Simulation summary

With HSE, we obtain for tetragonal Pt3Al (space group No. 127) an electronic DOS in a window of about ±0.4 eV centered on the Fermi energy of 0.408 states/eV per atom.
With r²SCAN, we obtain for monoclinic Y4InGaO (space group No. 6) an electronic DOS in a window of about ±0.4 eV centered on the Fermi energy of 0.500 states/eV per atom and an energy relative to the composition-weighted average of Y4In2O and Y4Ga2O in their P21/m forms of 13.86 meV/atom.
With r2SCAN-L, we obtain for a neutral Nb-on-Al antisite defect (NbAl) in hexagonal Nb2RhAl3 (space group No. 194) (36 atoms per supercell) an electronic DOS in a window of about ±0.4 eV centered on the Fermi energy of 0.590 states/eV per atom.
With r2SCAN+SOC, we obtain for W on the Zr site (WZr) in hexagonal ZrAuIn (space group No. 186) (1 out of 12) an electronic DOS in a window of about ±0.4 eV centered on the Fermi energy of 0.365 states/eV per atom.